DFT results

compound	space group	system	method	remark	result
h-boron nitride	-	$\mathrm{V_{N}}$ center, measured cell parameters, net charge 0, electron spin 1/2, defect symmetry close to Cs	HSE06	-	spin population summed over all B atoms 0.87 electrons; spin population summed over all N atoms 0.13 electrons
4H-silicon carbide	P6$_3$mc	$\mathrm{O_{i}}$–$\mathrm{B_{C}}$ complex, polytype 4H, quasicubic (k) C lattice site, defect charge +2, total spin 1/2, point group ≈ Cs	PBEsol on HSE06 geometries	-	spin population summed over all B atoms 0.23 electrons; spin population summed over all C atoms 0.42 electrons; spin population summed over all O atoms 0.10 electrons; spin population summed over all Si atoms 0.25 electrons
α-quartz silica	P3$_2$21	$\mathrm{Ge_{Si}}$–$\mathrm{B_{Si}}$ complex, Q = +1, S = 1, ~C1	PBEsol on HSE06 geometries	HSE06, which gave the structure, may spread the hole too far	spin population summed over all B atoms -0.02 electrons; spin population summed over all Ge atoms 0.00 electrons; spin population summed over all O atoms 2.03 electrons; spin population summed over all Si atoms -0.01 electrons
monoclinic hafnia	-	$\mathrm{B_{Hf}}$ center, Q = +1, S = 1, ~C1	HSE06	a lower, rearranged state exists	spin population summed over all B atoms 0.00 electrons; spin population summed over all Hf atoms -0.06 electrons; spin population summed over all O atoms 2.06 electrons
silicon	-	$\mathrm{N_{Si}}$–$\mathrm{B_{Si}}$ complex, S = 1/2 center, net charge -1, symmetry ~C3v	HSE06	sensitive to the k-mesh	spin population summed over all B atoms 0.42 electrons; spin population summed over all N atoms 0.03 electrons; spin population summed over all Si atoms 0.55 electrons
disilicon dinitride oxide	Cmc2$_1$	$\mathrm{B_{Si}}$ center, charge state 0, total spin 1/2, approximate point group C1	DD-PBE0 on HSE06 geometries	-	spin population summed over all B atoms -0.01 electrons; spin population summed over all N atoms 0.94 electrons; spin population summed over all O atoms 0.07 electrons; spin population summed over all Si atoms 0.00 electrons
beta-Si3N4	P63/m	B on Si's site next to P on Si's site, charge +1, spin 1/2, about C1 symmetry	PBEsol on HSE06 geometries	-	spin population summed over all B atoms -0.01 electrons; spin population summed over all N atoms 1.00 electrons; spin population summed over all P atoms 0.00 electrons; spin population summed over all Si atoms 0.01 electrons
gallium nitride	-	$\mathrm{V_{Ga}}$–$\mathrm{B_{Ga}}$ complex, charge state 0, total spin 3/2, approximate point group C1	HSE06	-	spin population summed over all B atoms -0.01 electrons; spin population summed over all Ga atoms -0.04 electrons; spin population summed over all N atoms 3.05 electrons